formula	space group	system	functional	density of electronic states g(E) within roughly 0.4 eV on either side of the Fermi level [states/eV per atom]
Au1 Zr1	P4/nmm	Ag-for-Au substitution (Ag$_{\mathrm{Au}}$), 1-in-16 replacement	DFT-r2SCAN	0.509